Calculated properties

* gaseous ZnCpMe, name: (cyclopentadienyl)(methyl)zinc: binary-encounter-Bethe (BEB) theory on G0W0 levels//ωB97X-D3(BJ) (remark: this method missed its lab check) peak electron-impact TICS 18.0 Å²
* gaseous WBr, name: tungsten monobromide: binary-encounter-Bethe (BEB) theory on G0W0 levels//ωB97X-D3(BJ) (remark: not checked against measurements) peak electron-impact TICS 11.7 Å², incident electron energy at maximum ionization cross section 56 eV